- In₃AsSe₆ (P1̄): r²SCAN+rVV10 formation energy of the most stable exchange antisite pair 0.24 eV